We ran DFT-r2SCAN on cubic GeSi64 (P-43m) (at 600 kelvin) and found that its frequency ω at which the normalized cumulative κ_L of 100 nm grains reaches 50% is 151 1/cm and its frequency ω at which the normalized cumulative κ_L of 100 nm grains reaches 90% is 299 1/cm.
When Y2SeS2 (Immm) is calculated with r2SCAN+rVV10 and r2SCAN, the electron Fröhlich coupling constant is 1.41, the stabilisation energy of the electron polaron is 53 meV, the conduction-band polaron mass is 0.62 m_0, the Frohlich coupling strength for holes is 1.76, the binding energy of the hole polaron is 66 meV and the polaron mass for holes is 1.0 m_0.
When triclinic Cu3(PO4)2 (P-1) (at 300 kelvin) is calculated with DFT-r2SCAN, the phonon thermal conductivity in the a direction inside one 100 nm grain is 4.6 W/m-K, the κ_L along b in a single 100 nm grain is 2.6 W/m-K and the grain-interior phonon thermal conductivity parallel to c at 100 nm grain size is 4.7 W/m-K.
We ran r2SCAN+rVV10 on triclinic ZnIn3AsSe4 (P1) and found that its hull distance is 6 meV/atom, its cohesion energy is 3.26 eV per atom and its ρ is 5.42 g/cm^3.
When cubic AgPF6 (Fm-3m) is calculated with DFT-r2SCAN (remark: has imaginary modes; without LO-TO splitting), the top zone-centre optical mode is 795 1/cm.
We ran r2SCAN+SOC on tetragonal Ca2ZnN2 (I4/mmm) (remark: The undoped crystal's own electrons and holes change the coefficient by 10 μV/K or more up to 10¹⁹ per cm³ at 900 K, and the second set's often at heavier doping and lower temperature too. Those values hang on the gap, and on giving electrons and holes the same relaxation time. r2SCAN usually makes a gap too narrow. HSE06 gives these bands a gap of 1.63 eV) and found that its Seebeck tensor component S_aa at 600 K without doping is -10 μV/K, its Seebeck tensor component S_aa at 900 K without doping is -4 μV/K, its thermopower S (undoped, c direction, 600 K) is 862 μV/K and its thermopower S (undoped, c direction, 900 K) is 392 μV/K.
We ran DFT-r2SCAN on ZrRuTe (F-43m) and found that its wavenumber of the most intense Raman band is 210 1/cm, its area percentage of the strongest Raman peak is 97, its Raman scattering efficiency S of the strongest mode is 9200 ×10⁻⁹ per cm per sr, its differential Raman cross section per unit volume summed over all lines is 9500 ×10⁻⁹ per cm per sr and its mean optical dielectric constant is 15.70.
We ran DFT-r2SCAN on rhombohedral NaHF2 (R-3m) and found that its electronic contribution to the dielectric constant is 1.69, its ε_ion is 3.49, its index of refraction is 1.30, its Δn is 0.072, its sub-bandgap reflectance is 0.017 and its α_el is 2.08 Å³ per formula unit. When it is measured, the refractive index is 1.26 (at 589 nm, middle principal value).
We ran DFT-r2SCAN on orthorhombic Sr2Cu2O5 (Pbam) and found that its distance between the nearest copper and oxygen atoms is 1.84 Å and its distance between the nearest strontium and oxygen atoms is 2.57 Å.
We ran r2SCAN+SOC on p-type carriers in orthorhombic Cu2SnTe3 (Imm2) (remark: The undoped crystal's own electrons and holes change the coefficient by 10 μV/K or more up to 10²⁰ per cm³ at 300 K, up to 10²⁰ at 600 K and up to 10²¹ at 900 K, and the second set's often at heavier doping and lower temperature too. Those values, of which some even have their sign reversed, hang on the overlap, and on giving electrons and holes the same relaxation time. r2SCAN can close a real gap. HSE06 gives these bands no gap) and found that its S at carrier concentration 1e+18 cm⁻³ and T = 300 K is 1 μV/K, its S at carrier concentration 1e+19 cm⁻³ and T = 300 K is 1 μV/K, its S at carrier concentration 1e+20 cm⁻³ and T = 300 K is 10 μV/K and its S at carrier concentration 1e+21 cm⁻³ and T = 300 K is 31 μV/K.
When monoclinic Cu2NiGeO4 (P2/m) (at 600 kelvin) is calculated with r2SCAN+U, the κ_lat is 11 W/m-K, the isotope-pure lattice thermal conductivity (LTC) is 11 W/m-K, the phonon thermal conductivity for a grain size of 100 nm is 6.6 W/m-K, the thermal diffusivity due to phonons is 3.1 mm²/s, the constant-volume volumetric heat capacity ρc_v is 3.55 MJ/(m³ K) and the heat-capacity-weighted mean anharmonic linewidth relative to frequency (%) is 3.7.
When p-type carriers in tetragonal CuAlSnSe4 (I-4) is calculated with HSE06+SOC, the S at carrier concentration 1e+18 cm⁻³ and T = 900 K is 723 μV/K, the S at carrier concentration 1e+19 cm⁻³ and T = 900 K is 525 μV/K, the S at carrier concentration 1e+20 cm⁻³ and T = 900 K is 332 μV/K and the S at carrier concentration 1e+21 cm⁻³ and T = 900 K is 164 μV/K.
When n-type conduction in tetragonal LaVO4 (P4/nbm) is calculated with HSE06+SOC, the S at carrier concentration 1e+18 cm⁻³ and T = 600 K is -629 μV/K, the S at carrier concentration 1e+19 cm⁻³ and T = 600 K is -432 μV/K, the S at carrier concentration 1e+20 cm⁻³ and T = 600 K is -246 μV/K and the S at carrier concentration 1e+21 cm⁻³ and T = 600 K is -114 μV/K.
When tetragonal Zn3WN4 (I-42m) is calculated with DFT-r2SCAN, the root-mean-square displacement of Zn along one axis at 298 K is 0.079 Å, the root-mean-square displacement of W along one axis at 298 K is 0.057 Å and the root-mean-square displacement of N along one axis at 298 K is 0.074 Å.
When triclinic Li4As2O7 (P-1) is calculated with DFT-r2SCAN, the phonon contribution to the Helmholtz free energy (T = 50 K) is 80 meV/atom, the phonon contribution to the Helmholtz free energy (T = 100 K) is 79 meV/atom, the phonon contribution to the Helmholtz free energy (T = 200 K) is 72 meV/atom, the phonon contribution to the Helmholtz free energy (T = 298 K) is 58 meV/atom, the phonon contribution to the Helmholtz free energy (T = 600 K) is -16 meV/atom and the phonon contribution to the Helmholtz free energy (T = 1000 K) is -168 meV/atom.
We ran DFT-r2SCAN on tetragonal YCo2Si2 (I4/mmm) and found that its root-mean-square displacement of Y along one axis at 0 K is 0.036 Å, its root-mean-square displacement of Co along one axis at 0 K is 0.037 Å and its root-mean-square displacement of Si along one axis at 0 K is 0.044 Å.
We ran HSE06+SOC on electrons in Ba2TeO5 (C2/c) and found that its S at carrier concentration 1e+18 cm⁻³ and T = 900 K is -560 μV/K, its S at carrier concentration 1e+19 cm⁻³ and T = 900 K is -364 μV/K, its S at carrier concentration 1e+20 cm⁻³ and T = 900 K is -179 μV/K and its S at carrier concentration 1e+21 cm⁻³ and T = 900 K is -55 μV/K.
When p-type carriers in triclinic ScPSe4 (P-1) is calculated with HSE06+SOC, the S at carrier concentration 1e+18 cm⁻³ and T = 300 K is 609 μV/K, the S at carrier concentration 1e+19 cm⁻³ and T = 300 K is 411 μV/K, the S at carrier concentration 1e+20 cm⁻³ and T = 300 K is 215 μV/K and the S at carrier concentration 1e+21 cm⁻³ and T = 300 K is 53 μV/K.
We ran HSE06+SOC on electrons in AgCSO3F3 (R-3) and found that its peak τ-scaled power factor σS²/τ at 300 K is 5.4 ×10¹⁰ W/(m K² s), its peak τ-scaled power factor σS²/τ at 600 K is 10 ×10¹⁰ W/(m K² s) and its peak τ-scaled power factor σS²/τ at 900 K is 15 ×10¹⁰ W/(m K² s).
We ran DFT-r2SCAN on Sr2BiTaO6 (C2/m) (remark: without LO-TO splitting) and found that its top zone-centre optical mode is 768 1/cm.
When Y2S3 (Pnma) is calculated with DFT-r2SCAN, the computed VBM–CBM gap is 0.99 eV. Experiment gives Y2S3 (monoclinic, P21/m) a band gap of 2.58 eV.
We ran r2SCAN+rVV10 on orthorhombic Ba3AlS4Br (Pnma) (at 300 kelvin) and found that its κ_lat is 0.87 W/m-K, its isotope-pure lattice thermal conductivity (LTC) is 0.88 W/m-K, its phonon thermal conductivity for a grain size of 100 nm is 0.71 W/m-K, its thermal diffusivity due to phonons is 0.63 mm²/s, its constant-volume volumetric heat capacity ρc_v is 1.37 MJ/(m³ K) and its heat-capacity-weighted mean anharmonic linewidth relative to frequency (%) is 3.5.
We ran DFT-r2SCAN on orthorhombic TbPdSn (Pnma) and found that its total e–ph coupling constant is 0.47, its proportion of the total e-ph coupling strength λ carried by the three lowest-lying branches is 18 %, its superconducting critical temperature T_c in the absence of 4f moments is 0.50 K, its superconducting transition temperature from an anisotropic calculation without 4f moments is 0.54 K, its McMillan superconducting critical temperature in the absence of 4f moments is 0.56 K and its critical temperature T_c from the Allen–Dynes formula with the 4f electrons treated as nonmagnetic is 0.57 K.
When rhombohedral ordered Sr0.5Ca0.5F2 (R-3m) is calculated with DFT-r2SCAN, the mean atomic volume is 14.8 Å^3/atom.
We ran r2SCAN+U on monoclinic Ba2CeTaO6 (C2/m) and found that its absolute local spin moment on Ce including SOC is 0.92 Bohr magnetons and its total spin magnetic moment with spin-orbit coupling is 0.99 μB per formula unit.
We ran r2SCAN+SOC on monoclinic Y3ScS6 (P21/m) and found that its σ/τ (undoped, 600 K) is 1.4e-05 ×10¹⁸ per Ω m s and its σ/τ (undoped, 900 K) is 0.0016 ×10¹⁸ per Ω m s.
We ran DFT-r2SCAN on rhombohedral Sr3YRhO6 (R-3c) and found that its thermal pressure coefficient along the a axis at 300 K is 3.9 MPa/K, its compressive thermal stress along b per unit temperature rise in a fixed cell at 300 K is 3.9 MPa/K and its thermal pressure coefficient along the c axis at 300 K is 3.6 MPa/K.
When BaMnO3 (P63cm) is calculated with r2SCAN+U and HSE06, the stiffness matrix element C11 is 154 GPa, the stiffness matrix element C12 is 58.0 GPa, the stiffness matrix element C13 is 13.0 GPa, the stiffness matrix element C33 is 200 GPa and the stiffness matrix element C44 is 13.8 GPa.
We ran DFT-r2SCAN on TiTa3N4 (Pm-3m) and found that its bulk modulus of elasticity is 339 GPa.
We ran DFT-r2SCAN on cubic Cd3BeS4 (P-43m) and found that its root-mean-square displacement of Cd along one axis at 0 K is 0.045 Å, its root-mean-square displacement of Be along one axis at 0 K is 0.072 Å and its root-mean-square displacement of S along one axis at 0 K is 0.051 Å.
When Bi3SbTe6 (R-3m) is calculated with r2SCAN+rVV10, the thermal pressure coefficient along the a axis at 300 K is 1.5 MPa/K, the compressive thermal stress along b per unit temperature rise in a fixed cell at 300 K is 1.5 MPa/K and the thermal pressure coefficient along the c axis at 300 K is 0.99 MPa/K.
We ran r2SCAN+rVV10 on monoclinic HfZrSeS5 (Pm) and found that its average phonon frequency of the Hf atoms is 129 1/cm, its average phonon frequency of the Zr atoms is 192 1/cm, its average phonon frequency of the Se atoms is 146 1/cm and its average phonon frequency of the S atoms is 261 1/cm.